First-principles data

According to HSE06 on r²SCAN geometries, an O atom (bonded to 1 In and 3 Zn; 2.55 Å from the defect) at an O vacancy with one H 3.5 Å away (charge -1; as H on metal; the missing O was bonded to 1 In and 3 Zn; the metals nearest to the vacant site are Zn at 1.5 Å, Zn at 2.0 Å, Zn at 2.1 Å, In at 2.1 Å and In at 3.5 Å) in amorphous InZnO_x (In/Zn = 1/3) (remark: such values missed their lab check; a learned potential made the glass; it may ionize in a larger cell; metals trap two of the electrons, and in HSE06 such forms are almost never as stable as charge +1) has a ¹⁷O C_Q of 3.19 MHz.

According to HSE06 on r²SCAN geometries, an O atom (bonded to 2 In, 1 Ga and 1 Zn; 3.82 Å from the defect) at interstitial H (charge +1; as a hydroxyl; nearest metals Zn at 2.4 Å, In at 2.7 Å, In at 2.7 Å, Zn at 2.9 Å and Zn at 3.0 Å) in amorphous indium gallium zinc oxide with an atomic ratio of In:Ga:Zn = 2:1:3 (remark: such values missed their lab check; a learned potential made the glass; the sign means little, as η is near 1) has a ¹⁷O C_Q of 2.24 MHz.

According to HSE06 on r²SCAN geometries, an O atom (bonded to 4 In; 2.56 Å from the defect) at interstitial H (charge -1; as H on metal; nearest metals Ga at 1.6 Å, In at 2.9 Å, In at 3.1 Å, Zn at 3.2 Å and In at 3.3 Å) in amorphous indium gallium zinc oxide with an atomic ratio of In:Ga:Zn = 10:1:1 (remark: such values missed their lab check; a learned potential made the glass; the structure isn't a minimum in HSE06; usually not the lowest form at this charge) has a ¹⁷O C_Q of -3.01 MHz.

According to HSE06 on r²SCAN geometries, an O atom (neighbours Ga at 1.92 Å (which has 4 O), Ga at 1.93 Å (4 O), Zn at 1.94 Å (3 O); 2.93 Å from the defect) at an O vacancy holding one H (charge +1; as H on metal; the missing O was bonded to 1 Ga and 3 Zn; nearest metals Ga at 1.9 Å, Zn at 2.0 Å, Zn at 2.5 Å, Zn at 2.6 Å and Zn at 3.5 Å) in amorphous GaZnO_x (Ga/Zn = 1/2) (remark: such values missed their lab check; a learned potential made the glass) has a ¹⁷O C_Q of 4.11 MHz and a ηQ of 0.45.